Computed values

With r²SCAN+rVV10, we obtain for triclinic Cl8H2HfK (P-1) an in-plane electron effective mass of 12 m₀, an n-type DOS effective mass of 8.8 m₀, a conduction-band effective DOS at 300 K of 6.5e+20 per cm³, a spacing of the two lowest conduction bands in the spin channel of the CBM of 3.57 eV, an energy of the opposite-spin conduction band minimum above the CBM of 3.57 eV and a hole mass of 10 m₀.
With r²SCAN+rVV10, we obtain for triclinic C12H10Cu3N36O2 (P-1) an in-plane electron effective mass of 3.8 m₀, an n-type DOS effective mass of 5.5 m₀, a conduction-band effective DOS at 300 K of 3.2e+20 per cm³, a spacing of the two lowest conduction bands in the spin channel of the CBM of 0.01 eV, an energy of the opposite-spin conduction band minimum above the CBM of 0.47 eV and a DOS effective mass m*_DOS (holes) of 10 m₀.
With r²SCAN+rVV10, we obtain for monoclinic F4O2Zn2 (C2/m) an in-plane electron effective mass of 3.9 m₀, an n-type DOS effective mass of 6.7 m₀, a conduction-band effective DOS at 300 K of 4.3e+20 per cm³, a spacing of the two lowest conduction bands in the spin channel of the CBM of 0.33 eV, a hole mass of 9.3 m₀ and an in-plane hole effective mass of 6.2 m₀.
With r²SCAN+U+rVV10, we obtain for monoclinic Br2ClCr (C2/m) an in-plane electron effective mass of 6.6 m₀, an n-type DOS effective mass of 4.5 m₀, a conduction-band effective DOS at 300 K of 2.4e+20 per cm³, a spacing of the two lowest conduction bands in the spin channel of the CBM of 0.00 eV, an energy of the opposite-spin conduction band minimum above the CBM of 1.10 eV and a hole mass of 2.2 m₀.
With r²SCAN+rVV10, we obtain for monoclinic scandium bromide (ScBr4) (C2/m) an in-plane electron effective mass of 1.2 m₀, an n-type DOS effective mass of 4.4 m₀, a conduction-band effective DOS at 300 K of 2.3e+20 per cm³, a CB1–CB2 separation of 0.75 eV, a hole mass of 5.3 m₀ and an in-plane hole effective mass of 8.1 m₀.